PBEsol + Landauer transport predicts that the fcc Cu(111) / Al4-terminated Pnma Al3Ni(011) junction (bottom layer named first, 20:2 surface-cell coincidence, residual strain ≤ 2.1%, close-packed rows at 7° to those of the preceding crystal) (remark: the same calculation in r2SCAN missed its lab check on sharp joins of pure metals; an idealized interface) has a Sharvin-corrected specific resistance of 1.19 fΩ m², a 1 − T̄ for electrons incident from the lower Cu (T̄ = mean transmission probability) of 65.7 %, a mean interface reflection probability for electrons from the upper Al3Ni of 25.1 % and a Landauer conductance per unit area of 0.3811 ×10¹⁵ S/m².
ωB97M-V//ωB97X-D3(BJ) predicts that the gas-phase ligand exchange Ir(acac)(cod) + AlH3 → IrH(cod) + AlH2(acac) (acac: acetylacetonate, cod: 1,5-cyclooctadiene) (remark: not checked against measurements) has an enthalpy of reaction at 298 K of -61.6 kJ mol⁻¹, a ΔG_rxn (100 °C, 1 bar) of -76.3 kJ mol⁻¹, a ΔG_rxn (200 °C, 1 bar) of -80.8 kJ mol⁻¹, a ΔG_rxn (300 °C, 1 bar) of -85.3 kJ mol⁻¹ and a ΔG_rxn (400 °C, 1 bar) of -90.0 kJ mol⁻¹.
RPBE on rescaled r²SCAN geometries predicts that a freestanding 1.98 nm (110) film of CuAl2 (space group No. 140) (19 atomic planes, Al termination top and bottom, bulk-truncated d12(Al–Cu) = 0.77 Å, 300 K, I ∥ [001]) (remark: not checked against measurements) has a ballistic conductance per unit width at E − EF = -0.2 eV of 25.1 G₀/nm, a ballistic conductance per unit width at E − EF = -0.1 eV of 25.7 G₀/nm, a ballistic conductance per unit width at E − EF = +0.1 eV of 27.0 G₀/nm and a ballistic conductance per unit width at E − EF = +0.2 eV of 26.0 G₀/nm.
r²SCAN ΔSCF predicts that an O atom (neighbours In at 2.09 Å (which has 3 O), In at 2.20 Å (5 O), In at 2.30 Å (6 O); 3.23 Å from the defect) at an O vacancy (charge 0; the missing O was bonded to 3 In and 1 Ga; nearest metals In at 1.5 Å, In at 2.1 Å, In at 2.4 Å, Ga at 2.8 Å and In at 3.7 Å) in non-crystalline InGaZnO4 formed by cooling at 270 kelvin per picosecond (remark: not checked against measurements; a learned potential made the glass) has an EB(O 1s) − ⟨EB(O 1s, defect-free film)⟩ of -0.85 eV.